formula; symmetry; theory; bulk modulus [GPa]
BiCoS4; C2/m; rVV10; 49
MoSn3S6Se2; C2/m; DFT-PBEsol; 35
ScRhIn5; P4/mmm; DFT-PBEsol; 84
YRhIn2; Cmcm; DFT (r2SCAN); 96
In2La4O; I4/mmm; SevenNet-0 (machine-learned potential); 53
PdPt3As8; R-3; DFT-PBEsol; 149
Zn4Mg3O7; R3m; rigid-ion Morse (force field); 138
WTiGeSi3; P4mm; DFT-PBEsol; 178